[CCSD(T)//ωB97X-D3(BJ)] the gas-phase dissociative ionization e⁻ + SF4Br → SF4 + Br⁺ + 2 e⁻ (remark: not checked against measurements; a species has a lower, rearranged form; the neutral has a lower form): thermodynamic threshold energy at 0 K = 10.81 eV
[DFT-r2SCAN] amorphous In-Ga-O with In:Ga = 1:1, In atom (with a share of the trapped electrons; neighbours O at 2.08, 2.09, 2.16 and 2.20 Å; nearest metal In at 2.93 Å; 2.3 Å from the defect) at an O vacancy (charge 0; the missing O was bonded to 2 In and 1 Ga; nearest metals In at 1.8 Å, In at 2.3 Å, Ga at 3.0 Å, Ga at 3.1 Å and Ga at 3.3 Å) (remark: such values missed their lab check, which had only other elements; a learned potential made the glass): ¹¹⁵In NQCC (C_Q) = -275 MHz, quadrupolar asymmetry = 0.44
[optB88-vdW//r2SCAN+rVV10] amorphous WO3 with 4.1 OH per nm² (a model of tungsten's native oxide), reaction O-H* + MoO2Cl2 → O-MoOCl2(OH)*, 1.46 nm² cell (remark: not checked against measurements; one patch of a glass that a learned potential made): adsorbed-product state energy with respect to the isolated reactants = -0.82 eV
[DFT-HSE06] β-gallium oxide (C2/m), pair made of an iron-for-gallium substitution and an interstitial hydrogen atom (Fe_Ga–H_i), charge +1, spin 5/2, on the Ga site with 6 O at a mean 2.00 Å, about Cs symmetry, nucleus: Ga with 6 O at 1.93 to 2.08 Å, 3.06 Å from the atom with the most spin, mean of 2 alike (remark: the isotropic part lacks core polarization): isotropic hf interaction constant a of ⁶⁹Ga = 3.81 MHz, ⁶⁹Ga anisotropic hyperfine parameter b (A∥ = a + 2b) = 0.74 MHz
[transition-state theory on rev-vdW-DF2//r2SCAN+rVV10] amorphous Si3N4 with 4.3 NH2 and 4.3 NH per nm², reaction [C2H3O2]* + Mo(cht)(CO)3 → [C2H3O2]Mo(cht)(CO)2* + CO (Mo(cht)(CO)3 = tricarbonyl(cycloheptatriene)molybdenum) at a full inhibitor layer of acetic acid (bound by AcOH + NH2* → C2H3O2* + NH3; 4.3 per nm²), 1.16 nm² cell, gas at 10 Pa (remark: not checked against measurements; an unconfirmed saddle; its edge-sharing tetrahedra may be unusually reactive; one patch of a glass that a learned potential made; the slab has a lower form; with estimated vibrations): Arrhenius activation energy E_a with the adsorbed state as initial state, T = 250 °C = 1.81 eV, base-10 logarithm of the unimolecular rate constant from the adsorbed state in s⁻¹ at 250 °C = -4.4, log10 of the backward rate constant (s⁻¹) at 250 °C = 8.9, log10 of the reaction probability at 250 °C = -16.1
[a collision-limit estimate on CCSD(T)//PBE0-D3(BJ)] gas-phase reaction GeH3(OEt) → GeH2(OEt) + H (remark: not checked against measurements): log10 of the upper limit to the high-pressure-limit rate constant (s⁻¹) at 200 °C = -21.9, log10 of the upper limit to the high-pressure-limit rate constant (s⁻¹) at 300 °C = -15.1, log10 of the upper limit to the high-pressure-limit rate constant (s⁻¹) at 400 °C = -10.3
[DFT-HSE06] Pd-for-W substitution in a freestanding 2H-phase WSe2 monolayer (remark: such sites, shapes and spins missed their lab check): μ_spin, net, at charge +1 = 1 μB, nearest-neighbor Pd–Se distance in charge state +1 = 2.42 Å, Bader (QTAIM) charge of the Pd atom, q = +1 = 0.07 e, nearest-neighbor Pd–Se distance in charge state 0 = 2.42 Å, Bader (QTAIM) charge of the Pd atom, q = 0 = 0.09 e, μ_spin, net, at charge -1 = 1 μB
[RPBE on r2SCAN geometries] TiAl3 (I4/mmm), Au migration by the vacancy mechanism, on Al's site, paired with a vacancy of Al (remark: the same calculation in r2SCAN missed its lab check): extrinsic diffusion activation energy (fixed vacancy concentration) = 0.92 eV
[LC-ωPBE-D3(BJ)/SMD//B3LYP-D4 with no outer waters and a literature proton hydration energy] loss of H⁺ and H2O from [Ce(OH)2(H2O)5]⁺ to give [Ce(OH)3(H2O)3] in water (remark: the same calculation in ωB97M-V/SMD missed its lab check; the method's mean absolute error on like measurements is 4.1 log units): ionisation constant pKa at 25 °C = 12.7
[r2SCAN ΔSCF] amorphous In-Zn-O with In:Zn = 1:5, O atom (neighbours In at 2.10 Å (which has 5 O), Zn at 2.12 Å (4 O), In at 2.15 Å (6 O), In at 2.18 Å (5 O); 2.73 Å from the defect) at interstitial H (charge -1; as H on metal; nearest metals Zn at 1.7 Å, Zn at 1.9 Å, In at 2.5 Å, Zn at 2.6 Å and Zn at 2.7 Å) (remark: not checked against measurements; a learned potential made the glass; usually not the lowest form at this charge; without the cell's charged background, about 0.2 eV higher per unit of positive charge): O 1s core-level binding energy shift relative to the O average in the defect-free film = 0.37 eV
[harmonic transition-state theory on RPBE//rev-vdW-DF2] the reaction HCOOH* → HCOO* + H* on Rh(111) precovered with 1.9 (Cp) per nm², 1.57 nm² cell (remark: any barrier to entering the layer is left out): log10 of the unblocked reaction probability per gas-surface encounter at 300 °C (no blocking by the layer) = -5.4
[HSE06 on r2SCAN+rVV10 geometries] yttrium-doped AlN, rocksalt phase, doping level 25% of cation sites, stress-free, one quasi-random Al36Y12N48 cell (remark: not checked against measurements): valence-band-edge shift from the wurtzite phase, referenced to the anions = 0.64 eV, conduction band minimum relative to that of the wurtzite phase, anion-aligned = -0.41 eV